First-principles data

## Sc2O3 (bixbyite), (111) surface, no adsorbates, reaction Sc* + CF3COOH(g) → Sc(CF3COO)* + H* (on O) at a top Sc atom (originally bonded to 5 O), 1.67 nm² cell
RPBE//r2SCAN+rVV10 results
remark: not checked against measurements; a state may be metastable
ligand-uptake reaction energy: -1.53 eV

## (111) surface of copper with one adatom, reaction CuCl* + pyridine(g) → CuCl(py)* (py = pyridine) at the added Cu atom (originally bonded to 3 Cu), 1.37 nm² cell
RPBE//r2SCAN+rVV10 results
remark: not checked against measurements
ligand-uptake reaction energy: -0.42 eV

## fluorinated m-HfO2(-111) with 18.3 F/nm², reaction Hf* + F* + HNMe2(g) → Hf(NMe2)* + HF(g) at a top Hf atom (originally bonded to already come out onto the surface, 6.3 Å from its site, and has 6 F), in a rebuilt form of the surface, 1.31 nm² cell
HSE06-D3(BJ)//r2SCAN+rVV10 results
remark: not checked against measurements; the surface has many rebuilt forms, and lower ones may exist; the surface is metastable, as it has a lower form
ligand-uptake reaction energy: 0.85 eV

## MgCl2(10-14), reaction Mg(C2H5)* + Cl* + C2H6(g) → Mg(C2H5)2* + HCl(g) at a top Mg atom (originally bonded to 5 Cl), 1.56 nm² cell
HSE06-D3(BJ)//r2SCAN+rVV10 results
remark: not checked against measurements
ligand-uptake reaction energy: 2.92 eV

## fluorinated bixbyite In2O3(111) with 3.4 F/nm², reaction In(NMe2)* + F* + HNMe2(g) → In(NMe2)2* + HF(g) at a top In atom (originally bonded to 3 O and 3 F), 1.78 nm² cell
ωB97M-V//r2SCAN+rVV10 results
remark: not checked against measurements; a state may be metastable
ligand-uptake reaction energy: 1.12 eV

## (10-14)-oriented NiCl2 surface, reaction Ni(PF3)* + PF3(g) → Ni(PF3)2* at a top Ni atom (originally bonded to 5 Cl), 1.44 nm² cell
RPBE//r2SCAN+rVV10 results
remark: not checked against measurements; another spin state is close in energy
ligand-uptake reaction energy: 1.05 eV

## fluorinated m-HfO2(-111) with 18.3 F/nm², reaction Hf(acac)2* + F* + Sn(acac)2(g) → Hf(acac)3* + SnF(acac)(g) at a top Hf atom (originally bonded to already come out onto the surface, 6.3 Å from its site, and has 6 F), in a rebuilt form of the surface, 1.31 nm² cell
ωB97M-V//r2SCAN+rVV10 results
remark: not checked against measurements; crowded by its periodic images; the surface has many rebuilt forms, and lower ones may exist; the surface is metastable, as it has a lower form
ligand-uptake reaction energy: -0.42 eV

## Cr2O3 (01-12) surface, no adsorbates, reaction Cr(hfac)2* + Hhfac(g) → Cr(hfac)3* + H* (on O) at a top Cr atom (originally bonded to 5 O), 1.32 nm² cell
HSE06-D3(BJ)//r2SCAN+rVV10 results
remark: not checked against measurements; a state may be metastable; crowded by its periodic images
ligand-uptake reaction energy: -1.66 eV

## fluorinated w-ZnO(10-10) (11.9 F/nm²), reaction Zn* + CH3CN(g) → Zn(CH3CN)* at a top Zn atom (originally bonded to 4 F and 1 O), 1.34 nm² cell
rev-vdW-DF2//r2SCAN+rVV10 results
remark: not checked against measurements; the surface is metastable, as it has a lower form
ligand-uptake reaction energy: -0.79 eV

## (10-14)-oriented CoCl2 surface, reaction Co* + Cl* + C2H6(g) → Co(C2H5)* + HCl(g) at a top Co atom (originally bonded to 5 Cl), 1.49 nm² cell
RPBE//r2SCAN+rVV10 results
remark: not checked against measurements; another spin state is close in energy; its electronic state is in doubt
ligand-uptake reaction energy: 1.76 eV

## (110)-oriented CuCl surface, reaction Cu(CNCH3)* + CNCH3(g) → Cu(CNCH3)2* at a top Cu atom (originally bonded to 3 Cl), 1.60 nm² cell
HSE06-D3(BJ)//r2SCAN+rVV10 results
remark: not checked against measurements; the whole slab distorted, so it may not be the real surface
ligand-uptake reaction energy: -0.93 eV

## CdF2(111), reaction Cd(CH3)* + F* + Al(CH3)3(g) → Cd(CH3)2* + AlF(CH3)2(g) at a top Cd atom (originally bonded to 7 F), 1.50 nm² cell
ωB97M-V//r2SCAN+rVV10 results
remark: not checked against measurements; a state may be metastable
ligand-uptake reaction energy: 0.85 eV

## ZrF4 (amorphous), reaction Zr* + F* + HCl(g) → ZrCl* + HF(g) at a top Zr atom (originally bonded to 6 F), 1.39 nm² cell
rev-vdW-DF2//r2SCAN+rVV10 results
remark: not checked against measurements; one site of one small amorphous model
ligand-uptake reaction energy: 0.28 eV

## GaF3(01-12) plus one GaF3 unit, reaction Ga* + F* + Sn(acac)2(g) → Ga(acac)* + SnF(acac)(g) at the added Ga atom (originally bonded to 6 F), 2.01 nm² cell
HSE06-D3(BJ)//r2SCAN+rVV10 results
remark: not checked against measurements
ligand-uptake reaction energy: -0.98 eV

## five-coordinate site of ScF3(100), reaction Sc(acac)* + F* + Sn(acac)2(g) → Sc(acac)2* + SnF(acac)(g) at a top Sc atom (originally bonded to 5 F), 1.62 nm² cell
ωB97M-V//r2SCAN+rVV10 results
remark: not checked against measurements; a state may be metastable; crowded by its periodic images
ligand-uptake reaction energy: 0.11 eV

## LaF3(0001), reaction La(CH3)2* + F* + Al(CH3)3(g) → La(CH3)3* + AlF(CH3)2(g) at a top La atom (originally bonded to 9 F), 1.33 nm² cell
RPBE//r2SCAN+rVV10 results
remark: not checked against measurements
ligand-uptake reaction energy: 1.46 eV

## ZnF2(110), reaction Zn(hfac)* + F* + Hhfac(g) → Zn(hfac)2* + HF(g) at a top Zn atom (originally bonded to 5 F), 1.65 nm² cell
HSE06-D3(BJ)//r2SCAN+rVV10 results
remark: not checked against measurements; a state may be metastable
ligand-uptake reaction energy: 0.78 eV

## (100)-oriented HfF4 surface, reaction Hf(NMe2)* + F* + HNMe2(g) → Hf(NMe2)2* + HF(g) at a top Hf atom (originally bonded to 6 F), 1.52 nm² cell
rev-vdW-DF2//r2SCAN+rVV10 results
remark: not checked against measurements; a state may be metastable
ligand-uptake reaction energy: 1.00 eV

## F-terminated α-Al2O3(0001) (15.3 F/nm²), reaction AlBr2* + F* + HBr(g) → AlBr3* + HF(g) at a top Al atom (originally bonded to 3 O and 3 F), 1.37 nm² cell
ωB97M-V//r2SCAN+rVV10 results
remark: not checked against measurements; a state may be metastable
ligand-uptake reaction energy: 1.24 eV

## (001)-oriented CuCl2 surface, reaction Cu* + Cl* + CH4(g) → Cu(CH3)* + HCl(g) at a top Cu atom (originally bonded to 4 Cl), 1.67 nm² cell
HSE06-D3(BJ)//r2SCAN+rVV10 results
remark: not checked against measurements; a lower magnetic state may exist; a state may be metastable; an electron also moves, which the equation doesn't show; its electronic state is in doubt
ligand-uptake reaction energy: 2.26 eV

## five-coordinate site of α-AlF3(01-12), reaction Al* + F* + HBr(g) → AlBr* + HF(g) at a top Al atom (originally bonded to 5 F), 1.92 nm² cell
r2SCAN+rVV10 results
remark: not checked against measurements; a state may be metastable
ligand-uptake reaction energy: 1.05 eV

## LiF(100), reaction Li* + F* + Hhfac(g) → Li(hfac)* + HF(g) at a top Li atom (originally bonded to 5 F), 1.18 nm² cell
ωB97M-V//r2SCAN+rVV10 results
remark: not checked against measurements
ligand-uptake reaction energy: 0.61 eV

## (010) surface of fluorinated β-Ga2O3, 11.6 F atoms/nm², reaction Ga* + F* + SiBr4(g) → GaBr* + SiFBr3(g) at a top Ga atom (originally bonded to 3 F and 2 O), 1.37 nm² cell
RPBE//r2SCAN+rVV10 results
remark: not checked against measurements; the surface is metastable, as it has a lower form
ligand-uptake reaction energy: -0.85 eV

## (10-10)-oriented LaCl3 surface, reaction La* + CO(g) → La(CO)* at a top La atom (originally bonded to 8 Cl), 1.96 nm² cell
HSE06-D3(BJ)//r2SCAN+rVV10 results
remark: not checked against measurements
ligand-uptake reaction energy: -0.49 eV